Compound  Case  Functional  Remark  Result
bare, unpassivated (-111) surface of the monoclinic polymorph of ZrO2  surface Zr atom (bonded to 5 O, and to I of the adsorbate; 0.8 Å below the adsorbate-free surface's top heavy atom) beside reacted TiI4 (split into I3Ti (on O and Zr) and I (on Zr)), coverage 0.75 × 10¹⁴ cm⁻²  HSE06 ΔSCF on r2SCAN+rVV10 geometries  its lab check passed, but had no case like this; other products may be lower; less sure for a transition metal in a compound  Zr 3d5/2 chemical shift referenced to the substrate's own Zr 3d5/2 line -0.14 eV
2×1-reconstructed Si(100) slab with both atoms of every dimer singly F-terminated  Zr atom (in C9H17N2Zr; bonded to 2 N and 5 C, and to 2 F of the surface) of reacted ZrCp(NMe2)3 (split into C9H17FN2Zr (with F from the slab, on F) and C2H6N (on Si)), coverage 0.85 × 10¹⁴ cm⁻²  r2SCAN ΔSCF on r2SCAN+rVV10 geometries  not checked against measurements; other products may be lower; less sure for a transition metal in a compound  ΔBE Zr 3d5/2 vs. isolated ZrCp(NMe2)3 molecule (Zr bonded to 3 N and 5 C) 0.98 eV; initial-state part of the Zr 3d5/2 shift (relative to Zr bonded to 3 N and 5 C in gaseous ZrCp(NMe2)3) 1.80 eV; final-state (screening) part of the Zr 3d5/2 shift (relative to Zr bonded to 3 N and 5 C in gaseous ZrCp(NMe2)3) -0.82 eV
germanium (100) surface (2×1) whose dimers each carry one hydrogen atom and one OH group, with all the groups on the same side of the row  Zr atom (in Cl3Zr; bonded to 3 Cl, and to 2 O of the surface) of the adsorbed product of the step O-H* + ZrCl4 → O-ZrCl3* + HCl, coverage 0.78 × 10¹⁴ cm⁻²  r2SCAN ΔSCF on r2SCAN+rVV10 geometries  not checked against measurements; the product may have lower forms; less sure, as electrons probably drifted into a level that the hole pulls down; less sure for a transition metal in a compound  shift in Zr 3d5/2 core ionisation energy relative to zirconium attached to 4 Cl in ZrCl4 gas -2.87 eV; screening term in ΔE_B(Zr 3d5/2) relative to Zr bound to 4 Cl in ZrCl4(g) -1.63 eV